Calculated properties

crystal & case & functional & remark & result \\
\hline
amorphous In-Ga-O with In:Ga = 1:5 & Ga atom (bonded to 4 O; 3.87 Å from the defect) at an O vacancy holding one H (charge +1; as H on metal; the missing O was bonded to 3 Ga; nearest metals Ga at 1.5 Å, Ga at 1.9 Å, Ga at 3.4 Å, Ga at 3.6 Å and Ga at 3.6 Å) & r²SCAN & such values missed their lab check; a learned potential made the glass; includes a lasting rearrangement of the glass & ⁷¹Ga QCC (C_Q) 21.9 MHz; asymmetry parameter of the nuclear quadrupole interaction 0.73 \\
amorphous In-Ga oxide (In:Ga = 1:2) & Ga atom (bonded to 4 O at 1.82 to 1.92 Å), defect-free, quenched sample 8 & LAK on r2SCAN geometries & such values missed their lab check; a learned potential made the glass & ⁷¹Ga QCC (C_Q) -14.9 MHz \\
amorphous Ga-Zn oxide (Ga:Zn = 5:1) & Ga atom (bonded to 4 O and 1 H; to 6 O without the defect; 2.13 Å from the defect) at an O vacancy holding one H (charge +1; as H on metal; the missing O was bonded to 3 Ga; nearest metals Ga at 1.8 Å, Ga at 2.3 Å, Ga at 3.1 Å, Zn at 3.1 Å and Ga at 3.5 Å) & HSE06 on r2SCAN geometries & such values missed their lab check; a learned potential made the glass; the sign means little, as η is near 1 & ⁷¹Ga QCC (C_Q) 17.4 MHz \\
amorphous Ga-Zn-O with Ga:Zn = 2:1 & Ga atom (bonded to 4 O; 4.00 Å from the defect) at interstitial H (charge +1; as a hydroxyl; nearest metals Ga at 2.5 Å, Zn at 2.6 Å, Ga at 3.2 Å, Zn at 3.3 Å and Ga at 3.3 Å) & LAK on r2SCAN geometries & such values missed their lab check; a learned potential made the glass; includes a lasting rearrangement of the glass; the sign means little, as η is near 1 & ⁷¹Ga QCC (C_Q) -6.1 MHz \\
amorphous Ga2O3 & Ga atom (bonded to 4 O; 3.29 Å from the defect) at an O vacancy with one H 2.6 Å away (charge -1; as H on metal; the missing O was bonded to 4 Ga; the metals nearest to the vacant site are Ga at 1.5 Å, Ga at 1.8 Å, Ga at 2.3 Å, Ga at 2.3 Å and Ga at 3.3 Å) & r²SCAN & such values missed their lab check; a learned potential made the glass; metals trap two of the electrons; the sign means little, as η is near 1 & ⁷¹Ga QCC (C_Q) -23.1 MHz; asymmetry parameter of the nuclear quadrupole interaction 0.96 \\